First-principles data

We ran PET-OMAD-S (machine-learned potential) on ordered RbI0.5Cl0.5 (No. 123) and found that its energy relative to the composition-weighted average of RbCl and RbI in their Fm-3m forms is 44.09 meV per atom.